Calculations on CdBH₅ (C2/c) (-0.5% (001) biaxial strain) with GLLB-SC (remark: doubtful) yield a hole conductivity effective mass (directional harmonic mean) of 1.144 m0. With TM, we obtain for Bi₂Si₂O₇ (Fd-3m) (remark: doubtful) a hole conductivity effective mass (directional harmonic mean) of 2.514 m0. In experiments on unstrained ZnTe (zincblende, F-43m), the hole mass is 0.6 m_e. Calculations on ZnTe (shear strain of +3.6% between the [110] and [001] directions) with r2SCAN yield a hole conductivity effective mass (directional harmonic mean) of 0.244 m0, a strain-induced change in total energy of 3.892 meV atom⁻¹ and a σ_shear of 1.208 GPa. With PBEsol, we obtain for SnHg₃S₄ (P-43m) (-1% (001) biaxial strain) (remark: doubtful: the gap is so narrow that the bands may be inverted) a hole conductivity effective mass (directional harmonic mean) of 0.924 m0. With MS2, we obtain for BaC₂ (C2/m) a hole conductivity effective mass (directional harmonic mean) of 7.483 m0. As measured, MoSe2 (phase not stated) has a hole mass of 0.67 m_e (monolayer, spin-resolved, lighter of two spin-split valence bands). Calculations on 3R-MoSe₂ (under uniaxial strain of +1% in the [0001] direction) with rev-vdW-DF2 yield a hole conductivity effective mass (directional harmonic mean) of 1.013 m0, a strain-induced change in total energy of 0.158 meV atom⁻¹ and a σ (uniaxial, tension positive) of 0.393 GPa. Calculations on Na₄HgP₂ (R-3m) (under uniaxial strain of -1.5% in the [0001] direction) with r2SCAN yield a hole conductivity effective mass (directional harmonic mean) of 0.826 m0, a strain-induced change in total energy of 1.437 meV atom⁻¹ and a σ (uniaxial, tension positive) of -1.317 GPa. With rSCAN, we obtain for CaO (Pm-3m) (at 6 GPa) a hole conductivity effective mass (directional harmonic mean) of 0.723 m0. Calculations on LuScTa₂N₄O₂ (Fmm2) with mBEEF yield a hole conductivity effective mass (directional harmonic mean) of 0.407 m0 and a median energy of optical excitations of 4.886 eV. With r2SCAN, we obtain for PbBe3S3Se (Pmm2) a hole conductivity effective mass (directional harmonic mean) of 0.519 m0. Calculations on Zr₃Pt₄As₄ (I-42m) (at the lattice parameters of Zr₃Pt₄Sb₄) with HSE06 (remark: doubtful) yield a hole conductivity effective mass (directional harmonic mean) of 0.281 m0. Calculations on C₄H₇BrINS₂ (Cc) (under uniaxial strain of -1.5% in the [100] direction) with rVV10 yield a hole conductivity effective mass (directional harmonic mean) of 2.229 m0, a strain-induced change in total energy of 0.046 meV atom⁻¹ and a σ (uniaxial, tension positive) of -0.058 GPa.